DFT results

MnPtAl (P63/mmc); PBEsol; magnetic moment per atom: 1.09 μ_B/atom
PbGaIO₆ (P312); MACE-MPA-0 (machine-learned potential); C44: 35.90 GPa; ν_VRH: 0.288; polycrystalline P-wave velocity: 4.650 km/s; transverse sound velocity vt of the polycrystalline aggregate: 2.538 km/s; Debye temperature from elastic constants: 344.8 K
C₁₆H₁₆N₂Se₄ (P1̄); rVV10; heat of formation: 0.01 eV atom⁻¹
Cu₂LuAs₂ (P3̄m1); MACE-MPA-0 (machine-learned potential); lowest q = 0 optical phonon frequency ν_opt (minus sign if imaginary): 70.49 cm^-1
Nb3IrPdIn3 (P-6); SevenNet-l3i5 (machine-learned potential) (remark: without LO-TO splitting); maximum zone-center phonon frequency (no LO-TO splitting): 204 cm^-1
SnCo₂Zr₂ (P4/mbm); MACE-MPA-0 (machine-learned potential); C44: 62.61 GPa; ν_VRH: 0.341; polycrystalline P-wave velocity: 4.933 km/s; transverse sound velocity vt of the polycrystalline aggregate: 2.422 km/s; Debye temperature from elastic constants: 315.7 K
Al₄Nb (I4/m); optB88-vdW; volume: 16.5 Å3/atom
HfS₂ (P3̄m1), constrained to the PtS₂ lattice; rev-vdW-DF2; B0: 124 GPa